Calculated properties

Task: estimate the DFT (r2SCAN) result for NaLiCd2Sb2 in P3m1.
Answer: formation energy -0.44 eV per atom